DFT results

Sr2HfRuO6 [P4/mmm, #123] by PBEsol (remark: doubtful) -> density of states within about 0.2 eV of the Fermi energy 0.433 states/eV per atom, spin polarisation near the Fermi level 6.80 %, maximum spin magnetic moment on a single atom 0.190 Bohr magnetons
TiNbAl6 [C2/m, #12] by PBEsol -> density of states within about 0.2 eV of the Fermi energy 0.323 states/eV per atom
Ni3Al [Fm-3m, #225], at 12 GPa by PBEsol -> density of states within about 0.2 eV of the Fermi energy 0.666 states/eV per atom, average v_F 3.235 10⁵ m/s
ZrNbN2 [P4/mmm], +3.6% biaxial strain in the (001) plane, other dimensions held by PBE -> density of states within about 0.2 eV of the Fermi energy 0.506 states/eV per atom, energy difference ΔE with respect to the unstrained lattice 55.56 meV/atom, mean in-plane normal stress in the tension-positive convention 19.71 GPa
1T-NiTe2 [P-3m1] by LDA -> density of states within about 0.2 eV of the Fermi energy 0.508 states/eV per atom, average v_F 6.310 10⁵ m/s
HfNbN2 [C2/m], on the lattice of HfZrN2 by PBEsol -> density of states within about 0.2 eV of the Fermi energy 0.246 states/eV per atom
PdAsSe [Immm, #71] by LDA -> density of states within about 0.2 eV of the Fermi energy 0.556 states/eV per atom
Ge5C3 [P-43m, #215], on the lattice of Si5C3 by PBEsol -> density of states within about 0.2 eV of the Fermi energy 0.065 states/eV per atom
CaYAl8 [Cmmm, #65], +2.4% uniaxial strain along [010], other dimensions held by LDA -> density of states within about 0.2 eV of the Fermi energy 0.466 states/eV per atom, energy difference ΔE with respect to the unstrained lattice 4.098 meV/atom, tension-positive uniaxial stress 2.905 GPa
La2Sc2SnSi [I4mm], +1% biaxial strain in the (001) plane by RPBE+SOC -> density of states within about 0.2 eV of the Fermi energy 1.362 states/eV per atom
monoclinic CoGe [C2/m, #12] by LDA -> density of states within about 0.2 eV of the Fermi energy 0.528 states/eV per atom
C15 MgZn2 by MS2 -> density of states within about 0.2 eV of the Fermi energy 0.232 states/eV per atom
MnPtAgPb [F-43m, #216] by PBEsol -> density of states within about 0.2 eV of the Fermi energy 0.420 states/eV per atom, average v_F 6.031 10⁵ m/s, spin polarisation near the Fermi level -23.11 %, maximum spin magnetic moment on a single atom 3.837 Bohr magnetons
B2 AlRu by RPBE -> density of states within about 0.2 eV of the Fermi energy 0.839 states/eV per atom, average v_F 5.303 10⁵ m/s
MnPtAl4 [I422, #97], on the lattice of MnCuAl4 by optB88-vdW -> density of states within about 0.2 eV of the Fermi energy 0.496 states/eV per atom, maximum spin magnetic moment on a single atom 1.572 Bohr magnetons
TaRuAgCo [Pmmm, #47] by PBEsol -> density of states within about 0.2 eV of the Fermi energy 0.646 states/eV per atom, average v_F 2.722 10⁵ m/s, spin polarisation near the Fermi level -67.16 %, maximum spin magnetic moment on a single atom 0.802 Bohr magnetons